Computed values

MoReS$_{4}$, isolated sheet, ε$_{biax}$ = +0.8% in plane | CHGNet 0.3.0 (machine-learned potential) | ΔE vs. the undeformed cell 1.472 meV atom⁻¹ | average in-plane stress σ$_{2D}$ (+ tensile, − compressive) 0.997 N/m